DFT results

r²SCAN+rVV10 gives RbLiPbBr4 (P21/m) an avg. Bader vol. (Rb) of 29.4 Å³, an avg. Bader vol. (Li) of 3.5 Å³, an avg. Bader vol. (Pb) of 25.2 Å³ and an avg. Bader vol. (Br) of 40.3 Å³. r²SCAN predicts that Ba1 Pd4 Pt1 (Cmmm) has an avg. Bader vol. (Ba) of 23.2 Å³, an avg. Bader vol. (Pd) of 17.9 Å³ and an avg. Bader vol. (Pt) of 20.9 Å³. r²SCAN predicts that Si4 Sr3 (P42/mnm) has an avg. Bader vol. (Sr) of 21.0 Å³ and an avg. Bader vol. (Si) of 31.7 Å³. r²SCAN predicts that Mn1 Se6 Zr3 (R-3) has an avg. Bader vol. (Mn) of 12.3 Å³, an avg. Bader vol. (Zr) of 13.8 Å³ and an avg. Bader vol. (Se) of 30.0 Å³.